Computed values

formula; space group; case; functional; result
CaCdSi; P4/nmm; using the CaMgSi cell parameters; PBEsol; "phonon-limited in-plane resistivity ρab at 300 K 44.12 uOhm cm; e-ph resistivity at 300 K (I ∥ c) 86.58 uOhm cm; dimensionless electron–phonon coupling λel-ph 0.216; electron MFP at 300 K 9.303 nm"
NbAl7; Fm-3m; -; PBEsol; "N(E) within ~0.2 eV of EF 0.585 states/eV per atom; Hill-averaged shear modulus GH 32.18 GPa; E_Hill 87.63 GPa; C11 134.9 GPa; C12 90.83 GPa; C44 41.47 GPa"